First-principles data

α-cristobalite SiO2(101) with 4.9 single silanols per nm², band of the symmetric C-H stretch of CH2 bonded to C and Zn (one mode per cell) at the reacting site after the step O-SiMe3* + ZnEt2 → O-ZnEt* + SiMe3Et (earlier: SiMe3(NMe2) binds at O-H and loses NMe2 as HNMe2), 1.6 nm² cell
functional: rev-vdW-DF2
remark: such values missed their lab check in r2SCAN+rVV10; the product may have lower forms
ν̃_harm: 2912 1/cm

(0001)-oriented β-Si3N4 with 6.0 NH2 and 6.0 NH surface species per nm², band of the antisymmetric C-H stretch of CH3 bonded to C (12 modes per cell) at the reacting site after the step N-H* + Mo(NtBu)2(NMe2)2 → N-Mo(NtBu)2(NMe2)* + HNMe2, 1.5 nm² per periodic cell
functional: r²SCAN+rVV10
remark: such values missed their lab check in r2SCAN+rVV10; the product may have lower forms
harmonic band position averaged over modes with intensities as weights: 3096 1/cm
Morse estimate of the anharmonic vibrational wave number: 2967 1/cm
harmonic freq. (deuterated, H → D): 2293 1/cm